When Al6Si5 [R-3c] is calculated with PBEsol, the formation enthalpy is 0.12 eV atom⁻¹. We ran MACE-MPA-0 (machine-learned potential) on AuNiSn [P-62m] and found that its formation enthalpy is 0.01 eV atom⁻¹. We ran BEEF-vdW on ordered RuMoSi1.5Ge0.5 [P4mm] and found that its formation enthalpy is -0.27 eV atom⁻¹. We ran OFR2 on CaCrF6 [Fm-3m] and found that its formation enthalpy is -2.99 eV atom⁻¹. When Ni5AgCu4In2 [Cm] is calculated with PBEsol, the formation enthalpy is 0.04 eV atom⁻¹. When CoGeTi [P6_3/mmc] is calculated with PBEsol, the formation enthalpy is -0.62 eV atom⁻¹. We ran HSE06 on BaKMo6Te6 [P-6] and found that its formation enthalpy is -0.66 eV atom⁻¹. When CoFePd2 [Imm2] is calculated with HSE06 (remark: doubtful: it includes the strain energy of another functional's geometry), the formation enthalpy is -0.25 eV atom⁻¹. When MgRuGa [Cmcm] is calculated with r²SCAN, the formation enthalpy is -0.27 eV atom⁻¹. We ran PBEsol on Ba2AgCd4Al3 [P-4m2] and found that its formation enthalpy is -0.21 eV atom⁻¹. When AsIr2LaSi [I4mm] is calculated with PET-OMat-S (machine-learned potential), the formation enthalpy is -0.88 eV atom⁻¹. We ran PET-OMat-S (machine-learned potential) on Cd2LaNi [Cmcm] and found that its formation enthalpy is -0.35 eV atom⁻¹. We ran LAK on H2LuO2S2Y [Pm] (remark: doubtful: it includes the strain energy of another functional's geometry) and found that its formation enthalpy is -2.29 eV atom⁻¹. When BaO6PbRuSr [F-43m] is calculated with r²SCAN (remark: not the ground state), the formation enthalpy is -1.93 eV atom⁻¹. We ran AM05 on Re5V3 [P4/mmm] (remark: doubtful: it includes the strain energy of another functional's geometry) and found that its formation enthalpy is -0.21 eV atom⁻¹. We ran HSE06 on Ru2ScTi2V2Zr [P-4m2] and found that its formation enthalpy is -0.57 eV atom⁻¹.